Relaxed structures from a DFT study of an O vacancy near the interface of Al2O3 on Ga-terminated GaAs(001)

They can include metastable forms and reference structures, such as a clean host or a free molecule. Learned potentials proposed many of the starting structures, and made any amorphous part.

A periodic cell (Al112As96Ga112H4O189, charge -1, net moment 1 μB), relaxed in HSE06:
513
Lattice="11.3358 11.3358 0 -11.3358 11.3358 0 -0.0466 0.1965 31.2178" pbc="T T T"
Ga 4.894 6.534 0.005
Ga -2.668 8.681 0.144
O 1.711 4.072 0.228
Ga 8.642 8.729 0.173
Ga -8.788 8.821 0.233
O 1.748 15.448 0.228
Ga 2.617 8.779 0.263
Ga 0.162 11.2 0.293
Ga -11.18 11.296 0.329
Ga 8.172 14.096 0.263
Ga 5.791 16.832 0.327
Ga -6.079 11.813 0.495
Ga 5.261 11.826 0.491
Ga 2.925 2.989 0.999
Ga 2.85 14.249 0.966
As -1.704 15.641 1.301
As -1.514 4.302 1.386
As 6.953 7.361 1.387
As 1.272 7.129 1.487
As -4.279 7.268 1.477
As 1.224 18.491 1.458
As -7.259 10.063 1.702
As -1.448 10.055 1.717
As 4.086 10.093 1.717
As 9.908 10.091 1.73
As 4.483 4.574 1.786
As -4.388 12.906 1.795
As -9.952 12.719 1.904
As 1.289 12.701 1.886
As 6.963 12.814 1.877
As 4.353 15.785 1.959
Ga -2.983 17.131 2.816
Ga -2.878 5.749 2.911
Ga -0.215 14.377 2.892
Ga -0.096 2.978 2.99
Ga 2.768 5.777 2.999
Ga -0.042 8.536 3.039
Ga -5.741 8.625 2.988
Ga 5.641 8.66 3.001
Ga 2.664 17.204 3.019
Ga -0.06 19.879 3.046
Ga -2.912 11.457 3.106
Ga 8.46 11.394 3.193
Ga -8.56 11.365 3.303
Ga 2.739 11.391 3.282
Ga 5.69 14.314 3.33
Ga -5.715 14.354 3.255
As 1.334 4.372 4.448
As -1.493 7.136 4.438
As -7.186 7.241 4.448
As 4.16 7.257 4.431
As 1.281 15.7 4.402
As -1.547 18.475 4.401
As -1.488 1.584 4.503
As -4.335 10.006 4.479
As 6.996 10.007 4.549
As -1.513 12.936 4.462
As -4.247 15.795 4.516
As -4.208 4.447 4.565
As 1.305 9.941 4.573
As -7.14 12.865 4.604
As 4.181 12.866 4.607
As 1.309 21.268 4.577
Ga -0.082 0.112 5.907
Ga 2.727 2.959 5.929
Ga -5.758 5.822 5.882
Ga -0.065 5.764 5.896
Ga 5.577 5.829 5.864
Ga -2.905 8.572 5.874
Ga 8.436 8.554 5.9
Ga -0.106 11.468 5.876
Ga -2.897 14.325 5.925
Ga 2.699 14.317 5.906
Ga -0.107 17.111 5.86
Ga -2.863 2.968 5.971
Ga -8.56 8.591 5.969
Ga 2.786 8.59 5.953
Ga -5.716 11.433 5.959
Ga 5.611 11.444 5.986
As 4.182 4.388 7.309
As -4.335 7.198 7.339
As 1.345 7.179 7.345
As 6.994 7.188 7.349
As -1.498 10.022 7.298
As 9.842 10.013 7.315
As -4.302 12.884 7.344
As 1.319 12.856 7.332
As 4.169 15.72 7.304
As 1.328 18.501 7.333
As 1.332 1.514 7.353
As -1.456 4.371 7.376
As -7.147 10.021 7.371
As 4.178 10.025 7.375
As 7.032 12.887 7.367
As -1.475 15.704 7.351
Ga -0.07 8.626 8.746
Ga -2.887 11.442 8.734
Ga 8.451 11.434 8.746
Ga -5.751 14.295 8.743
Ga 2.767 17.117 8.748
Ga -0.075 2.925 8.78
Ga -2.916 5.771 8.76
Ga 2.778 5.78 8.753
Ga -5.733 8.612 8.782
Ga 5.602 8.613 8.781
Ga -8.573 11.436 8.775
Ga 2.749 11.446 8.767
Ga -0.088 14.269 8.762
Ga 5.578 14.301 8.752
Ga -2.919 17.099 8.759
Ga -0.067 19.951 8.753
As 1.362 4.351 10.148
As 1.355 15.684 10.141
As -1.502 7.208 10.163
As 4.17 7.208 10.198
As -4.295 10.04 10.164
As 1.347 10.023 10.211
As 7.037 10.037 10.169
As -1.489 12.833 10.196
As 9.848 12.831 10.204
As -7.146 12.859 10.174
As 4.182 12.86 10.172
As -4.33 15.684 10.202
As 7.004 15.693 10.201
As -1.504 18.535 10.165
As 4.167 18.541 10.195
As 1.353 21.351 10.214
Ga -0.05 5.784 11.533
Ga -0.051 17.116 11.534
Ga 2.745 2.93 11.566
Ga -5.738 5.807 11.609
Ga 5.601 5.805 11.606
Ga -2.907 8.623 11.6
Ga 8.428 8.618 11.6
Ga -5.705 11.443 11.583
Ga -0.058 11.448 11.641
Ga 5.627 11.444 11.582
Ga 11.281 11.442 11.642
Ga -2.94 14.217 11.615
Ga 8.394 14.219 11.615
Ga 2.739 14.267 11.565
Ga 2.765 8.608 11.664
Ga 2.767 19.94 11.667
As -1.447 4.329 12.916
As -1.446 15.661 12.918
As 1.372 1.543 13.05
As 4.142 4.363 12.951
As 1.322 7.14 13.042
As -4.356 7.269 13.04
As 6.979 7.266 13.04
As -7.086 10.049 13.031
As -1.463 9.99 13.047
As 9.872 9.987 13.046
As 4.247 10.05 13.031
As 4.139 15.697 12.95
As 1.322 18.472 13.042
As -4.348 12.811 13.099
As 6.985 12.812 13.097
As 1.37 12.88 13.051
Ga -2.853 5.773 14.242
Ga -2.853 17.108 14.242
Ga -0.066 2.995 14.434
Ga 2.772 5.72 14.447
Ga -8.458 11.503 14.435
Ga 2.876 11.504 14.437
Ga -5.856 14.298 14.401
Ga -0.067 14.33 14.438
Ga 5.478 14.297 14.402
Ga 2.771 17.054 14.447
Ga -0.033 8.598 14.491
Ga -2.904 11.33 14.49
Ga 8.43 11.329 14.488
Ga -0.033 19.932 14.49
Ga -5.791 8.631 14.584
Ga 5.544 8.63 14.583
As -4.352 4.454 15.582
As -4.352 15.791 15.583
As -1.497 7.055 15.829
As -9.757 9.963 15.782
As 1.58 9.962 15.785
As -1.468 12.837 15.804
As 9.868 12.836 15.8
As -1.498 18.39 15.829
As 4.001 7.22 15.892
As 4.001 18.556 15.889
As 1.358 4.32 15.957
As -7.225 12.992 15.993
As 4.11 12.991 15.995
As 1.358 15.656 15.96
As -4.249 9.964 16.082
As 7.084 9.963 16.081
Ga -3.123 14.237 16.9
Ga 8.213 14.233 16.897
Ga -5.721 5.841 17.043
Ga 5.615 5.84 17.046
Ga -11.113 11.532 16.976
Ga 0.223 11.531 16.979
Ga -5.524 11.741 17.226
Ga 5.81 11.739 17.232
Ga 0.162 5.98 17.332
Ga -3.131 8.032 17.349
Ga 0.161 17.317 17.332
Ga -3.133 19.367 17.347
Ga 2.379 2.725 17.61
Ga 2.379 14.06 17.611
Ga 2.646 8.587 17.699
Ga 2.644 19.923 17.695
O 0.906 7.682 17.917
O -4.346 13.121 17.898
O 6.992 13.116 17.897
O 0.903 19.019 17.916
O -4.671 7.171 17.96
O 6.664 7.171 17.964
H -6.319 16.113 18.047
H 5.016 16.114 18.044
O -10.044 12.572 18.19
O 1.293 12.57 18.191
O -0.161 10.41 18.438
O -0.164 21.747 18.435
O -2.629 3.684 18.467
O -2.632 15.026 18.469
O -7.024 8.387 18.655
O 4.312 8.385 18.663
O -6.536 11.223 18.695
O 4.8 11.223 18.704
Al -0.23 8.704 18.82
Al -0.234 20.041 18.817
O -0.081 5.077 18.929
O -1.908 8.015 18.866
O -0.083 16.415 18.93
O -1.912 19.352 18.865
O 2.826 3.882 19.012
O 2.828 15.216 19.012
O -9.01 9.981 19.218
O 2.328 9.98 19.221
Al -3.788 13.773 19.508
Al 7.547 13.77 19.506
Al -5.519 7.615 19.551
Al 5.817 7.612 19.555
Al -10.212 11.29 19.555
Al 1.126 11.288 19.557
Al -1.308 3.872 19.69
Al -1.309 15.21 19.691
Al -7.308 9.745 19.795
Al 4.027 9.743 19.804
Al 1.38 4.748 20.133
Al -6.119 12.116 20.112
Al 5.215 12.116 20.122
O -4.95 15.114 20.093
O 6.385 15.112 20.086
Al -6.95 15.376 20.091
Al 4.385 15.375 20.091
Al 1.379 16.086 20.132
O 4.926 6.054 20.238
O 4.928 17.39 20.234
O -2.203 2.302 20.321
O 1.888 6.589 20.298
O -4.41 12.085 20.324
O 6.925 12.083 20.33
O -2.199 13.635 20.314
O 1.887 17.925 20.296
O 0.34 3.166 20.357
O -3.987 6.906 20.404
O -5.26 9.301 20.448
O 0.344 14.504 20.353
O -3.989 18.237 20.411
O 6.072 9.298 20.458
Al -2.449 7.687 20.585
O -0.014 8.591 20.595
Al -2.452 19.023 20.585
O -0.021 19.926 20.592
O -6.98 13.557 20.691
O 4.357 13.559 20.702
Al -4.107 5.197 20.813
O -0.431 11.274 20.786
O 10.902 11.276 20.783
Al -4.105 16.528 20.83
O -2.292 4.91 20.867
O -2.293 16.241 20.875
O -9.476 12.218 21.002
O 1.863 12.217 21.001
Al 3.472 6.687 21.054
O -2.593 9.364 21.119
O 8.739 9.366 21.116
Al 3.472 18.023 21.051
O -7.495 8.437 21.168
O 3.837 8.438 21.178
Al -4 10.497 21.211
Al 7.333 10.496 21.218
O -7.052 11.011 21.184
O 4.282 11.011 21.195
O 3.09 4.645 21.286
O 3.091 15.985 21.285
Al 0.578 7.067 21.42
Al -1.593 12.455 21.358
Al 9.74 12.455 21.361
Al 0.575 18.403 21.416
Al -0.926 9.792 21.598
Al -0.929 21.13 21.596
Al 0.9 2.201 21.672
O 0.307 5.288 21.653
Al 0.903 13.538 21.667
O 0.303 16.626 21.652
Al -7.943 12.513 21.822
Al 3.389 12.517 21.835
O -1.437 7.133 22.051
O -1.446 18.47 22.053
O -2.767 11.572 22.228
O 8.571 11.571 22.236
Al -6.306 9.262 22.251
Al 5.029 9.262 22.26
Al -1.342 5.26 22.395
Al -1.344 16.596 22.402
O -4.573 5.202 22.531
O -4.571 16.537 22.549
O -0.566 1.842 22.624
O -0.563 13.183 22.618
O 2.167 2.731 22.822
O -4.861 10.32 22.846
O 2.177 14.059 22.815
O 3.554 6.543 22.923
O 6.477 10.318 22.855
O 3.554 17.884 22.922
Al 2.993 4.466 23.041
O 1.066 7.673 23.027
O -5.289 7.867 23.043
Al 2.996 15.807 23.039
O 1.057 19.014 23.019
O 6.042 7.865 23.054
O -2.309 3.852 23.319
Al -5.939 6.181 23.335
Al 5.394 6.176 23.343
O -0.566 9.671 23.328
O 6.684 13.442 23.277
O -4.658 13.453 23.285
O -2.311 15.191 23.331
O -0.581 21.015 23.326
O -7.345 12.182 23.458
O 3.999 12.179 23.47
Al 7.236 15.129 23.516
O -7.606 9.396 23.603
O 3.724 9.395 23.614
Al -4.1 15.135 23.554
O -6.696 15.703 23.632
O 4.643 15.706 23.628
Al -0.67 7.613 23.837
Al 2.661 7.903 23.806
Al -3.67 11.677 23.759
Al 7.671 11.671 23.768
Al -0.681 18.951 23.831
Al 2.651 19.25 23.799
Al -1.492 2.454 24.005
O -0.691 5.818 24.025
Al -1.491 13.788 24.002
O -0.695 17.157 24.028
Al 7.145 8.849 24.105
Al -4.198 8.859 24.096
O -9.844 12.006 24.273
O 1.505 12.002 24.269
Al -5.995 12.941 24.288
Al 5.348 12.945 24.286
Al 0.403 10.641 24.477
Al -8.251 10.886 24.454
Al 3.092 10.887 24.469
Al 0.383 21.985 24.48
Al 1.542 2.554 24.612
O 2.039 4.427 24.561
O -3.081 10.178 24.563
O 8.251 10.178 24.58
Al 1.541 13.898 24.608
O 2.039 15.76 24.552
O -2.54 7.803 24.684
O -2.563 19.138 24.691
O -2.563 12.713 24.826
O 8.767 12.725 24.845
O -0.171 3.079 24.957
O -0.171 14.415 24.953
O 1.771 21.011 25.011
O -6.023 6.28 25.086
O 5.282 6.28 25.093
O 1.785 9.686 25.064
O -4.907 11.817 25.207
O 6.433 11.821 25.22
O 6.829 15.548 25.162
O -4.516 15.556 25.201
Al -0.455 4.798 25.397
Al -6.319 15.777 25.421
Al 5.022 15.787 25.417
Al -0.471 16.133 25.404
O 2.339 7.173 25.486
Al -1.842 9.374 25.498
O -6.661 13.972 25.521
O 4.693 13.975 25.524
O 2.323 18.508 25.47
Al -1.851 20.701 25.516
O -0.292 8.161 25.577
O -5.215 8.948 25.631
O 6.114 8.945 25.637
O -0.312 19.507 25.566
O -0.711 10.76 25.81
O -0.727 22.102 25.829
O -7.341 11.386 25.928
O 4.001 11.385 25.949
Al 2.257 5.446 26.016
Al 2.243 16.783 26.013
Al 1.334 19.789 26.231
O -1.932 5.128 26.328
Al 1.351 8.446 26.262
O -1.941 16.468 26.333
O 2.026 2.282 26.369
Al -5.475 7.328 26.35
Al 5.863 7.316 26.351
Al -5.68 10.519 26.383
Al 5.653 10.512 26.381
Al -3.522 12.456 26.413
Al 7.791 12.485 26.423
O 2.03 13.626 26.365
Al -2.363 7.095 26.5
Al -2.382 18.414 26.515
Al -7.633 13.047 26.605
Al 3.705 13.063 26.601
O 3.757 16.194 26.633
Al -3.721 4.573 26.722
O 3.759 4.848 26.661
O 0.638 5.222 26.732
O 0.631 16.55 26.728
O -3.985 6.503 26.821
Al -3.731 15.889 26.798
O -4.002 17.826 26.825
O -3.414 14.085 27.022
O 7.919 14.114 27.038
O -2.443 8.899 27.088
O -2.464 20.233 27.104
Al -0.776 11.073 27.534
O -6.724 7.233 27.585
O 4.646 7.207 27.617
Al 10.525 11.078 27.558
O -4.628 11.455 27.597
O 6.656 11.503 27.625
O -2.228 12 27.735
Al 0.857 2.295 27.767
O 2.121 8.963 27.815
O -6.527 9.833 27.843
O 9.059 12.013 27.793
Al 0.86 13.626 27.767
O 6.04 15.867 27.781
O 2.074 20.347 27.752
O 4.843 9.824 27.872
O -5.289 15.816 27.853
O -0.666 3.163 27.987
O -1.379 6.911 27.988
O -10.657 11.892 28.022
O 0.73 11.87 27.997
O -0.669 14.471 27.985
O -1.391 18.247 27.999
Al -0.929 5.172 28.089
Al -0.971 16.494 28.103
O -6.993 12.985 28.219
O 4.335 13.013 28.218
Al 4.537 5.488 28.265
Al 4.486 16.871 28.252
Al -2.326 2.661 28.425
Al -7.608 8.53 28.388
Al 3.787 8.51 28.413
Al -2.328 13.933 28.409
O -0.304 9.683 28.488
O -0.336 21.03 28.51
O -2.728 4.519 28.72
O -2.744 15.837 28.684
Al -1.671 8.543 28.759
Al -6.551 11.286 28.796
Al 4.866 11.332 28.756
Al -1.686 19.875 28.777
Al -9.933 10.347 28.924
Al 1.429 10.348 28.908
O 1.876 2.856 29.085
O 3.057 5.415 29.147
O 1.856 14.159 29.116
O 2.985 16.729 29.061
Al -3.667 11.423 29.211
Al 7.7 11.467 29.226
Al -4.405 4.857 29.277
O -8.346 11.294 29.288
O 3.049 11.258 29.292
Al -4.428 16.045 29.429
Al 3.123 13.03 29.534
Al -8.211 13.056 29.537
O 0.109 5.348 29.565
O 0.062 16.662 29.583
O -5.689 6.004 29.728
O -2.912 9.809 29.689
O 8.423 9.867 29.71
Al 1.723 4.579 29.782
O 5.675 5.919 29.778
O -3.059 13.081 29.814
Al 1.686 15.918 29.773
O 8.297 13.194 29.875
O 3.701 8.306 30.146
O -7.841 8.496 30.062
O -5.354 11.406 30.081
O 6.016 11.467 30.09
H -0.49 12.186 30.313
H -0.535 1.001 30.404
O -1.539 7.717 30.458
O -1.579 19.078 30.473
O 1.237 10.067 30.681
O 1.159 21.489 30.706
O 6.912 15.57 30.912
O -7.407 13.304 31.05
O 3.928 13.309 31.047
Ga -0.458 6.258 31.133
Ga -0.553 17.572 31.147
Ga -3.648 14.468 31.174
